{"compound": "RhPO4", "space_group": "Imma", "system": "neutral P vacancy, site 8g at 0.25 0.58 0.25, P-rich", "method": "DFT (r2SCAN)", "formation energy [eV]": 9.64}
{"compound": "3C-SrIrO₃", "system": "neutral O vacancy, Wyckoff 8d, x = 0.21, y = 0.54, z = 0.71, oxygen-rich growth", "method": "DFT (r2SCAN)", "formation energy [eV]": 3.43}